## orthorhombic intermetallic Ti3NbMn4 (Fmmm)
r²SCAN results
formation energy per atom: -0.06 eV per atom

## monoclinic lead tin zinc sulfide Pb2SnZnS4 (Pm)
HSE results
calculated direct band gap: 2.463 eV
median optical transition energy: 5.365 eV

## trigonal rubidium lithium chromium iodide Rb2LiCrI6 (P-3m1), biaxial ε_∥ = -2.25%, (0001) plane
WC results
maximum local spin moment: 2.800 Bohr magnetons
magnetocrystalline anisotropy energy (positive for an easy axis): 0.011 meV per atom
uniaxial magnetocrystalline anisotropy constant K_u (positive for easy axis): 0.049 MJ/m³
orbital moment m_orb of the most strongly magnetic element: 0.082 Bohr magnetons
energy relative to the unstrained structure: 4.248 meV per atom
mean in-plane stress (negative in compression): -0.839 GPa

## NaCl-type SrO
GGA-PBEsol results
remark: doubtful
bulk modulus K: 94 GPa
experiment: bulk modulus = 91 GPa (halite, 298 K, isothermal)

## Zr5WZn2 (I4/mmm)
PET-OMAD-S (machine-learned potential) results
lowest zone-centre optic mode frequency (negative when imaginary): 77.43 cm-1

## orthorhombic cesium uranium oxide Cs2UO4 (Cmmm)
r²SCAN results
density: 4.993 g/cm³
nearest-neighbor distance averaged over all atoms: 2.320 Å
cell length a: 9.192 Å
b-axis lattice constant: 11.45 Å
unit cell dimension c: 3.588 Å
Cs-site bond length averaged over the 6 nearest neighbours: 3.054 Å
experiment: Cs2UO4 (I4/mmm): density = 6.57 g/cm³ (ceramic, 298 K, theoretical density from X-ray lattice parameters, hot-pressed sample, powder XRD)

## rhombohedral ordered In0.2Al0.8P0.8Sb0.2 (R3m)
r²SCAN results
calculated VBM–CBM gap: 0.55 eV

## tetragonal titanium silicide Ti2Si (I4/mcm)
r²SCAN results
average DOS within approximately ±0.2 eV of the Fermi level: 0.446 states/eV per atom

## tetragonal barium calcium fluoride Ba2CaF6 (I4/mmm)
HSE results
density: 4.569 g/cm³
nearest-neighbor distance averaged over all atoms: 2.378 Å
cell length a: 4.391 Å
Ca-site bond length averaged over the 6 nearest neighbours: 2.198 Å

## orthorhombic indium aluminum phosphide In2AlP3 (Cmcm)
LDA results
remark: doubtful: it includes the strain energy of another functional's geometry
formation energy per atom: -0.12 eV per atom

## tetragonal Ga2InBAs4 (P-4m2)
MS1 results
hole effective mass m_h* harmonically averaged over directions: 0.104 m₀

## monoclinic intermetallic Ru5Co2 (C2/m), 120° magnetic spiral
LDA results
average DOS within approximately ±0.4 eV of the Fermi level: 1.359 states/eV per atom
maximum local spin moment: 0.469 Bohr magnetons
energy relative to the state initialized with parallel spins: 74.96 meV per Co atom

## Nb2RhCu3Al2 (P3m1)
optPBE-vdW results
average DOS within approximately ±0.2 eV of the Fermi level: 0.469 states/eV per atom

## orthorhombic N3I (Cmc21), under 4 GPa pressure
PET-OMat-S+D3(BJ) (machine-learned potential) results
volume: 16.4 Å³/atom

## tetragonal intermetallic MgScBi (P4/nmm)
LAK results
average DOS within approximately ±0.2 eV of the Fermi level: 0.712 states/eV per atom

## orthorhombic hafnium antimonide HfSb2 (Pnma)
OFR2 results
average DOS within approximately ±0.4 eV of the Fermi level: 0.228 states/eV per atom

## tetragonal intermetallic MnAl2 (P4/mmm)
LDA results
remark: doubtful: it includes the strain energy of another functional's geometry
formation energy per atom: -0.18 eV per atom

## orthorhombic intermetallic TiCu2 (Cmcm), under uniaxial strain of -0.75% in the [001] direction
r²SCAN results
average DOS within approximately ±0.2 eV of the Fermi level: 0.504 states/eV per atom
energy relative to the unstrained structure: 0.456 meV per atom
axial stress under uniaxial loading (tensile positive): -1.626 GPa

## monoclinic ruthenium bismuth oxide RuBi2O6 (C2/m), biaxial ε_∥ = +0.8%, (100) plane
SevenNet-0 (machine-learned potential) results
energy relative to the unstrained structure: 0.960 meV per atom
mean in-plane stress (negative in compression): 1.373 GPa

## tetragonal In2LiAsS2 (I-4m2)
GGA-PBEsol results
hole effective mass m_h* harmonically averaged over directions: 0.255 m₀
G_H: 19.62 GPa
E_VRH: 51.10 GPa
elastic constant C11: 88.68 GPa
elastic constant C12: 22.23 GPa

## TiSn3O8 (Immm), -1% biaxial strain in the (001) plane
GGA-PBEsol results
volume: 11.6 Å³/atom

## tetragonal intermetallic Mg5Zr4 (I4/mmm), biaxial ε_∥ = +1%, (110) plane
r2SCAN+D3(BJ) results
average DOS within approximately ±0.2 eV of the Fermi level: 0.603 states/eV per atom
energy relative to the unstrained structure: 1.275 meV per atom
mean in-plane stress (negative in compression): 0.913 GPa

## rhombohedral intermetallic Y4Zn2Al (R-3m)
MACE-MPA-0 (machine-learned potential) results
lowest zone-centre optic mode frequency (negative when imaginary): 78.98 cm-1

## trigonal Cd5MgS5Se (P3m1)
GGA-PBEsol results
formation energy per atom: -0.74 eV per atom